Task: estimate the AM05 result for Re substituting for Sn in L12 Ni3Sn [Pm-3m] (1 in 8) (remark: doubtful: it includes the strain energy of another functional's geometry).
Answer: energy of substitution 1.06 eV

Q: What does r²SCAN give for the (11-20) surface of CrWCN [P3m1] (7.0 Å film)?
A: The density of states within about 0.2 eV of the Fermi energy is 0.430 states/eV per atom.

Q: What does r²SCAN give for gallium on the tin site in Ca3Pd4Sn2 [C2/m, No. 12] (1 in 8)?
A: The unit cell dimension a is 10.36 Å, the b-axis lattice constant is 4.508 Å, the length of lattice vector c is 8.744 Å, the mean dopant–neighbour distance over the 5 closest atoms is 2.580 Å and the relative change in volume per atom is -0.926 %.

Q: What does HSE06+D3(BJ) give for a 2D sheet of GaS (gallium(II) sulfide) [C2/m, No. 12] (3 layers)?
A: The electron effective mass is 0.29 m_0.

Task: estimate the r2SCAN+rVV10 result for gold on the boron site (site 1 of 2) in BN (boron nitride) [P-6m2, No. 187] (5.56% Au).
Answer: total spin moment per cell 2 μB and maximum site-projected spin moment 0.354 μB

Q: What does LDA give for VNi7 [Fm-3m]?
A: The density of states within about 0.4 eV of the Fermi energy is 1.514 states/eV per atom, the near-EF spin polarization is -11.69 % and the maximum site-projected spin moment is 0.381 μB.

Q: What does r²SCAN give for the (110) surface plane of Ba2Ir3O8 [C2/m, No. 12] (11.1 Å film)?
A: The EA is 3.45 eV.

Q: What does r²SCAN give for a neutral missing vanadium atom (11-fold site) in HfV6P4 [P-6m2, No. 187] (33-atom cell, from the pure elements)?
A: The defect formation energy is 2.53 eV.